Calculated properties

DFT (r2SCAN) run on Ni3Si [Pm-3m], Sc on Si's site finished: Sc Bader charge = 1.47 e, magnetic moment on the Sc atom = 0.03 μ_B, relaxation volume = 7.4 Å^3, shortest Sc-Ni interatomic distance = 2.53 Å